Calculated properties

[DFT-HSE06] CuTiTaS4 (space group Imma, no. 74): maximum absolute site-projected moment within Ti spheres = 0.75 μ_B
[DFT-HSE06] Cu2MnTi3(PO4)6 (space group P1): maximum absolute site-projected moment within Mn spheres = 3.31 μ_B, maximum absolute site-projected moment within Cu spheres = 0.60 μ_B
[DFT-HSE06] Pb3Cu3(PO4)4 (space group C2/c, no. 15): maximum absolute site-projected moment within Cu spheres = 0.79 μ_B
[DFT-HSE06] LiAc2PdO6 (space group P2_1/c, no. 14): maximum absolute site-projected moment within Pd spheres = 0.34 μ_B, maximum absolute site-projected moment within O spheres = 0.13 μ_B